First-principles data

Compound, Space group, Functional, Result
HfPt9In2, P4/mmm, r²SCAN, imaginary part of the interband dielectric function at 3 eV 16; imaginary part of the interband dielectric function at 5 eV 8.4
CrO4Ti, P21/c, r2SCAN+U, fractional change in magnetic moment per fractional change in volume 1.15; bulk modulus (K) 243 GPa